Formula  Symmetry  Case  Theory  Remark  Result
Ta<sub>2</sub>BS  P6<sub>3</sub>/mmc, no. 194  (0001) surface plane, slab: large  r²SCAN  -  adsorption energy of N by r2SCAN -1.73 eV
Hf<sub>3</sub>TaGa<sub>2</sub>  Fmm2, no. 42  (131) surface plane, slab: large  r²SCAN  -  adsorption energy of N by r2SCAN -3.22 eV
WCoB  Pnma  (210) surface, slab: large  r²SCAN  -  adsorption energy of N by r2SCAN -1.40 eV
Mn<sub>2</sub>ZnN  Cmcm, no. 63  (110) surface plane, slab: large  r²SCAN  -  adsorption energy of N by r2SCAN 0.31 eV; adsorption energy of O by r2SCAN -0.63 eV; adsorption energy of N less that of O by r2SCAN 0.946 eV
La2Rh4Sb3  Cmce  (111) surface, slab: large  r²SCAN  -  adsorption energy of N by r2SCAN -0.62 eV; adsorption energy of O by r2SCAN -1.82 eV; adsorption energy of N less that of O by r2SCAN 1.201 eV
Hf<sub>6</sub>N<sub>5</sub>  C2/m, no. 12  -  r²SCAN  -  adsorption energy of N by r2SCAN -3.75 eV
ordered W<sub>0.4</sub>Mo<sub>0.6</sub>  I4/mmm, no. 139  (001) surface plane  r²SCAN  -  adsorption energy of N by r2SCAN -2.40 eV; adsorption energy of O by r2SCAN -1.48 eV; adsorption energy of N less that of O by r2SCAN -0.921 eV
Mn<sub>7</sub>Fe  Fm-3m, no. 225  (100) surface plane, slab: large  r²SCAN  -  adsorption energy of N by r2SCAN -2.14 eV
Y<sub>3</sub>RhGa<sub>3</sub>  C2/m, no. 12  (20-1) surface plane  r²SCAN  -  adsorption energy of N by r2SCAN -1.61 eV
Ta<sub>2</sub>ZnGa<sub>2</sub>Al<sub>3</sub>  P-4m2, no. 115  -  r²SCAN  −1.29 eV on another face  adsorption energy of N by r2SCAN -2.18 eV